First-principles data

ScAl [Pm-3m], 0.2 at.% excess Al | RPBE + transition-state theory with r2SCAN vibrations (remark: the same calculation in r2SCAN missed its lab check on diffusion in compounds; a lower path may exist) | local Arrhenius slope −kB ∂ln D/∂(1/T) at 300 °C for net-transport, non-tracer D of whole formula units 1.28 eV | lg(D/(cm²/s)) for net, non-tracer transport of entire formula units, T = 100 °C -23.6 | lg(D/(cm²/s)) for net, non-tracer transport of entire formula units, T = 300 °C -17.4 | lg(D/(cm²/s)) for net, non-tracer transport of entire formula units, T = 400 °C -15.8
δ-Ni5Ga3, (111) top surface, current along [1-10], single crystal with fully diffuse surfaces, with the a axis shorter than b | r2SCAN + a Boltzmann size-effect model (remark: not checked against measurements; its bulk resistivity comes from a calculation that missed its lab check) | 295 K resistivity of a square nanowire, 5 nm × 5 nm cross-section 38.9 μΩ cm | 295 K resistivity of a square nanowire, 10 nm × 10 nm cross-section 26.3 μΩ cm | 295 K resistivity of a square nanowire, 20 nm × 20 nm cross-section 20.0 μΩ cm
monoclinic ZrO2 [P21/c], Pt on Zr's site, in its lowest form at each charge | HSE06 (remark: not checked against measurements) | defect level E(0/-2) − Ev, hydrostatic strain with ΔV/V₀ = -1.5% 2.985 eV | defect level E(0/-2) − Ev, hydrostatic strain with ΔV/V₀ = +1.5% 2.874 eV | CTL (0/-2) referenced to the valence band edge, -2% in-plane biaxial strain on (001) 3.309 eV | CTL (0/-2) referenced to the valence band edge, +2% in-plane biaxial strain on (001) 2.657 eV | ε(0/-2) − E_VBM under [100] uniaxial stress at -1% strain 2.962 eV | ε(0/-2) − E_VBM under [100] uniaxial stress at +1% strain 2.892 eV
gas-phase reaction SnH3Et → SnH2 + C2H6 | PBE0-D3(BJ) (remark: not checked against measurements) | molar enthalpy of reaction, Δ_rH_m, at 298 K 56.6 kJ mol⁻¹ | molar reaction entropy Δ_rS_m at 298 K and 1 bar 133 J/(mol K)
clean Mo(110), C atom (in CH3; bonded to 3 H, and to 3 Mo of the surface) of reacted SiMe2(NMe2)2 (split into C5H15N2Si (on Mo) and CH3 (on Mo)), coverage 0.89 per nm² | r2SCAN on r2SCAN+rVV10 geometries (remark: other products may be lower) | atoms-in-molecules (AIM) charge on C in the ground state -0.58 e | Bader charge on C in the core-hole state, including the charge of the hole -1.26 e | change in adsorbate Bader electron population from the ground state to the core-hole state (overestimates electron transfer) 0.69
gas-phase reaction SiCl3(NHiPr) → SiHCl3 + HN=CMe2 | transition-state theory on PBE0-D3(BJ) (remark: not checked against measurements) | log10 k_uni (s⁻¹) in the high-pressure limit at 200 °C -17.2 | log10 k_uni (s⁻¹) in the high-pressure limit at 300 °C -12.0 | log10 k_uni (s⁻¹) in the high-pressure limit at 400 °C -8.3
hydroxylated monoclinic HfO2(-111), with 2.3 terminal OH and 2.3 bridging OH per nm², S atom (bonded to H and C, and to Hf of the surface; donating an H bond to O) of intact adsorbed MeSH, coverage 0.76 per nm² | HSE06 ΔSCF on r2SCAN+rVV10 geometries (remark: its lab check passed, but had no case like this) | S 2p3/2 binding energy (referenced to the vacuum level of the adsorbate-free surface, calibrated to one measured line) 168.48 eV
(2×2)-O_hcp/Ru(0001) at θ_O = 0.25, surface Ru atom (bonded to 9 Ru, and to O of the adsorbate; 1.2 Å below the adsorbate-free surface's top heavy atom) beside intact adsorbed O2, coverage 0.99 per nm² | PBEsol ΔSCF on r2SCAN+rVV10 geometries (remark: at best metastable, as a reacted form is lower) | ruthenium 3d5/2 electron binding energy below the Fermi level after calibration against a single experimental peak 279.83 eV | Ru 3d5/2 BE shift from the substrate signal -0.17 eV
alpha-quartz SiO2 [P3221], V_Si-P_Si pair, charge 0, spin 1/2, about C1 symmetry | PBEsol on HSE06 geometries | net unpaired spin on all oxygen atoms combined 0.99 electrons | net unpaired spin on all phosphorus atoms combined 0.00 electrons | net unpaired spin on all silicon atoms combined 0.01 electrons
AlSb [F-43m], Sc on Al's site at the intrinsic stacking fault on (111), charge 0 | r2SCAN (VASP) | net atomic charge of Sc from Bader analysis, site nearest the fault plane 1.6 e | minimum Sc–Sb separation for the site nearest the fault plane 2.822 angstrom | distance of the Sc atom from its nominal position when occupying the site nearest the fault plane 0.05 angstrom | Bader charge on Sc in the bulk-like region far from the fault 1.6 e | shortest Sc–Sb bond length far from the fault 2.817 angstrom | off-center displacement of Sc far from the fault 0.01 angstrom
gas-phase dissociative ionization e⁻ + Nb(NtBu)Br3 → NbBr3 + NtBu⁺ (rearranged) + 2 e⁻ | B2GP-PLYP-D3(BJ)//ωB97X-D3(BJ) (remark: not checked against measurements; the double hybrid and the other functionals disagree) | thermodynamic threshold energy at 0 K 12.20 eV
the gas-phase dissociative electron attachment e⁻ + La(CF3)2 → La(CF3) + CF3⁻ | B2GP-PLYP-D3(BJ)//ωB97X-D3(BJ) (remark: not checked against measurements; the neutral has a lower form) | thermodynamic threshold energy at 0 K 1.69 eV